Ga6TeS2Se3, two-dimensional structure by PET-OMAD-S (machine-learned potential) (remark: doubtful: the cell and its end members may not have kept one structure) -> mixing energy relative to isostructural Ga2TeSe and Ga2SSe sheets -8.327 meV per atom